DFT results

## AgF2H [R-3m], +2% biaxial strain in the (0001) plane, other dimensions held
DFT (PBEsol) results
calculated bandgap: 1.48 eV

## C5FeO5 [C2/c], -1% biaxial strain in the (001) plane
vdW-DF-cx results
calculated bandgap: 3.65 eV

## ordered Ge0.25Si0.75 [P3m1]
MS-PBEl results
calculated bandgap: 0.69 eV

## Mg4Sn3GeSb8 [P1]
DFT (PBEsol) results
calculated bandgap: 0.34 eV